First-principles data

Task: estimate the r2SCAN+rVV10 result for ordered PtSe0.75S0.25 in P-42m.
Answer: calculated density 10.56 g/cm3, decomposition energy ΔEd (compound minus competing phases) 54 meV atom⁻¹ and cohesive energy per atom 4.82 eV per atom